First-principles data

compound & symmetry & method & average plasma frequency [eV] \\
\hline
MgCo4Ge6 (magnesium cobalt germanide) & I-42m, no. 121 & r²SCAN, from the Fermi surface & 2.84 \\